Computed values

* orthorhombic CaMgCo₂F₈ (space group Cmmm, No. 65): r2SCAN+U first-order pressure coefficient of the electronic gap -12.3 meV/GPa, calculated slope of E_g versus the natural logarithm of volume 1.21 eV, calculated V(∂E_g^dir/∂V) 1.08 eV, logarithmic derivative of the magnetic moment with respect to volume 0.01, bulk modulus B 98.0 GPa
* Sr2CaBiN (space group P4/mmm): r2SCAN+rVV10 first-order pressure coefficient of the electronic gap -15.8 meV/GPa, calculated slope of E_g versus the natural logarithm of volume 0.83 eV, calculated V(∂E_g^dir/∂V) 0.83 eV, bulk modulus B 52.7 GPa
* cuspidine-type Sr₄Si₂O₇F₂: DFT-r2SCAN first-order pressure coefficient of the electronic gap 60.6 meV/GPa, calculated slope of E_g versus the natural logarithm of volume -4.74 eV, bulk modulus B 78.3 GPa
* GaAlVF6 (space group P312): r2SCAN+U first-order pressure coefficient of the electronic gap 154 meV/GPa, calculated slope of E_g versus the natural logarithm of volume -5.71 eV, calculated V(∂E_g^dir/∂V) -5.82 eV, logarithmic derivative of the magnetic moment with respect to volume 0.00, bulk modulus B 37.2 GPa
* orthorhombic Hf₂Sb₂S₇ (space group Imm2, No. 44): r2SCAN+rVV10 first-order pressure coefficient of the electronic gap -13.2 meV/GPa, calculated slope of E_g versus the natural logarithm of volume 0.11 eV, calculated V(∂E_g^dir/∂V) 0.64 eV, bulk modulus B 8.1 GPa
* orthorhombic K₃CuH₄ (space group Pmmn, No. 59): DFT-r2SCAN first-order pressure coefficient of the electronic gap 38.3 meV/GPa, calculated slope of E_g versus the natural logarithm of volume -0.76 eV, calculated V(∂E_g^dir/∂V) -0.92 eV, bulk modulus B 19.8 GPa
* trigonal LaSc(PO₄)₂ (space group P3̄m1, No. 164): DFT-r2SCAN first-order pressure coefficient of the electronic gap 46.9 meV/GPa, calculated slope of E_g versus the natural logarithm of volume -5.59 eV, calculated V(∂E_g^dir/∂V) -5.66 eV, bulk modulus B 119 GPa
* Tutton salt Cs₂Mg(SO₄)₂·6H₂O: DFT-r2SCAN first-order pressure coefficient of the electronic gap 182 meV/GPa, calculated slope of E_g versus the natural logarithm of volume -4.74 eV, calculated V(∂E_g^dir/∂V) -4.71 eV, bulk modulus B 26.1 GPa
* double perovskite Ba₂SmSbO₆: DFT-r2SCAN (remark: 4f levels left out) first-order pressure coefficient of the electronic gap 81.4 meV/GPa, calculated slope of E_g versus the natural logarithm of volume -11.5 eV, calculated V(∂E_g^dir/∂V) -11.5 eV, bulk modulus B 141 GPa
* rhombohedral Ba₃La₃Ti₄NbO₁₈ (space group R3m, No. 160): DFT-r2SCAN first-order pressure coefficient of the electronic gap 4.2 meV/GPa, calculated slope of E_g versus the natural logarithm of volume -0.63 eV, calculated V(∂E_g^dir/∂V) -0.59 eV, bulk modulus B 152 GPa
* tetragonal Fe₂HfF₈ (space group I4̄2m, No. 121): r2SCAN+U first-order pressure coefficient of the electronic gap -2.6 meV/GPa, calculated slope of E_g versus the natural logarithm of volume 0.32 eV, calculated V(∂E_g^dir/∂V) 0.32 eV, logarithmic derivative of the magnetic moment with respect to volume 0.03, bulk modulus B 121 GPa
* monoclinic Sb₂OSeS (space group C2/m, No. 12): r2SCAN+rVV10 first-order pressure coefficient of the electronic gap -114 meV/GPa, calculated slope of E_g versus the natural logarithm of volume 3.05 eV, calculated V(∂E_g^dir/∂V) 2.55 eV, bulk modulus B 26.7 GPa
* ZnInAlSe4 (space group I-4): r2SCAN+rVV10 first-order pressure coefficient of the electronic gap 54.5 meV/GPa, calculated slope of E_g versus the natural logarithm of volume -2.39 eV, calculated V(∂E_g^dir/∂V) -2.39 eV, bulk modulus B 43.8 GPa
* monoclinic Sn(BF₄)F (space group Cc, No. 9): r2SCAN+rVV10 first-order pressure coefficient of the electronic gap -88.3 meV/GPa, calculated slope of E_g versus the natural logarithm of volume 1.54 eV, calculated V(∂E_g^dir/∂V) 0.58 eV, bulk modulus B 17.4 GPa
* triclinic C₁₀H₁₀N₆ (space group P1̄, No. 2): r2SCAN+rVV10 first-order pressure coefficient of the electronic gap -94.8 meV/GPa, calculated slope of E_g versus the natural logarithm of volume 0.97 eV, calculated V(∂E_g^dir/∂V) 1.02 eV, bulk modulus B 10.3 GPa
* monoclinic RbLiF₂ (space group C2/c, No. 15): DFT-r2SCAN first-order pressure coefficient of the electronic gap 177 meV/GPa, calculated slope of E_g versus the natural logarithm of volume -6.23 eV, calculated V(∂E_g^dir/∂V) -5.84 eV, bulk modulus B 35.1 GPa
* Sc2GeTe4 (space group C2/m): r2SCAN+rVV10 first-order pressure coefficient of the electronic gap -44.7 meV/GPa, calculated slope of E_g versus the natural logarithm of volume 1.91 eV, calculated V(∂E_g^dir/∂V) 1.80 eV, bulk modulus B 42.8 GPa
* AgMnP2S6 (space group C2): r2SCAN+rVV10 first-order pressure coefficient of the electronic gap -26.4 meV/GPa, calculated slope of E_g versus the natural logarithm of volume 0.67 eV, calculated V(∂E_g^dir/∂V) 0.04 eV, logarithmic derivative of the magnetic moment with respect to volume 0.27, bulk modulus B 25.4 GPa
* trigonal InSiS₃ (space group P3̄1m, No. 162): r2SCAN+rVV10 first-order pressure coefficient of the electronic gap -54.3 meV/GPa, calculated slope of E_g versus the natural logarithm of volume 1.46 eV, calculated V(∂E_g^dir/∂V) -0.64 eV, bulk modulus B 26.8 GPa
* tetragonal lead dioxide (space group I4/m, No. 87): DFT-r2SCAN first-order pressure coefficient of the electronic gap 40.2 meV/GPa, calculated slope of E_g versus the natural logarithm of volume -2.75 eV, calculated V(∂E_g^dir/∂V) -3.46 eV, bulk modulus B 68.4 GPa; vs observed: PbO2 (III): bulk modulus 223 GPa
* trigonal LiSrRhF₆ (space group P312, No. 149): DFT-r2SCAN first-order pressure coefficient of the electronic gap 13.8 meV/GPa, calculated slope of E_g versus the natural logarithm of volume -0.86 eV, calculated V(∂E_g^dir/∂V) -1.13 eV, bulk modulus B 62.2 GPa
* orthorhombic CsNaHgSe₂ (space group Cmme, No. 67): r2SCAN+rVV10 first-order pressure coefficient of the electronic gap 62.9 meV/GPa, calculated slope of E_g versus the natural logarithm of volume -1.13 eV, calculated V(∂E_g^dir/∂V) -1.31 eV, bulk modulus B 18.0 GPa
* rhombohedral Y₇FeI₁₂ (space group R3̄, No. 148): r2SCAN+rVV10 first-order pressure coefficient of the electronic gap -100 meV/GPa, calculated slope of E_g versus the natural logarithm of volume 2.18 eV, logarithmic derivative of the magnetic moment with respect to volume 0.82, bulk modulus B 21.7 GPa
* CuAu-ordered InGaP₂ (space group P4̄m2, No. 115): DFT-r2SCAN first-order pressure coefficient of the electronic gap 76.8 meV/GPa, calculated slope of E_g versus the natural logarithm of volume -5.90 eV, calculated V(∂E_g^dir/∂V) -5.90 eV, bulk modulus B 76.8 GPa; vs observed: Ga0.5In0.5P (alloy, F-43m): pressure slope of the gap 84 meV/GPa
* monoclinic yttrium disulfide (space group P2₁/c, No. 14): DFT-r2SCAN first-order pressure coefficient of the electronic gap -52.2 meV/GPa, calculated slope of E_g versus the natural logarithm of volume 4.39 eV, calculated V(∂E_g^dir/∂V) 3.32 eV, bulk modulus B 84.1 GPa
* orthorhombic gallium dibromide (space group Pnna, No. 52): r2SCAN+rVV10 first-order pressure coefficient of the electronic gap -325 meV/GPa, calculated slope of E_g versus the natural logarithm of volume 4.53 eV, calculated V(∂E_g^dir/∂V) 4.68 eV, bulk modulus B 13.9 GPa
* CoAs2O6 (space group P-31m): r2SCAN+U first-order pressure coefficient of the electronic gap 17.3 meV/GPa, calculated slope of E_g versus the natural logarithm of volume -2.72 eV, calculated V(∂E_g^dir/∂V) -2.16 eV, logarithmic derivative of the magnetic moment with respect to volume 0.00, bulk modulus B 157 GPa
* monoclinic Sr₃CaV₄O₁₂ (space group P2/m, No. 10): r2SCAN+U first-order pressure coefficient of the electronic gap -23.9 meV/GPa, calculated slope of E_g versus the natural logarithm of volume 4.24 eV, logarithmic derivative of the magnetic moment with respect to volume 0.67, bulk modulus B 178 GPa
* orthorhombic SrCu₂TiS₄ (space group I222, No. 23): DFT-r2SCAN first-order pressure coefficient of the electronic gap -91.2 meV/GPa, calculated slope of E_g versus the natural logarithm of volume 3.28 eV, calculated V(∂E_g^dir/∂V) 3.28 eV, bulk modulus B 36.0 GPa
* tetragonal CaAg₂V₄O₁₂ (space group P4/nbm, No. 125): DFT-r2SCAN first-order pressure coefficient of the electronic gap -59.7 meV/GPa, calculated slope of E_g versus the natural logarithm of volume 3.90 eV, calculated V(∂E_g^dir/∂V) 4.23 eV, bulk modulus B 65.4 GPa
* garnet-type Ca₃Fe₂Ge₃O₁₂: r2SCAN+U first-order pressure coefficient of the electronic gap 7.9 meV/GPa, calculated slope of E_g versus the natural logarithm of volume -1.11 eV, calculated V(∂E_g^dir/∂V) -0.99 eV, logarithmic derivative of the magnetic moment with respect to volume 0.00, bulk modulus B 141 GPa
* CaMn2O2(PO4)2 (space group Fddd): r2SCAN+U first-order pressure coefficient of the electronic gap 15.2 meV/GPa, calculated slope of E_g versus the natural logarithm of volume -2.14 eV, calculated V(∂E_g^dir/∂V) -2.43 eV, logarithmic derivative of the magnetic moment with respect to volume 0.45, bulk modulus B 140 GPa